{"formula": "Rh(acac)(CO)2 surface species (acac = 2,4-pentanedionate) on (100)-oriented Rh", "case": "acac: acetylacetonate", "xc": "rev-vdW-DF2", "Rh-C bond length within the adsorbate [Å]": 2.03}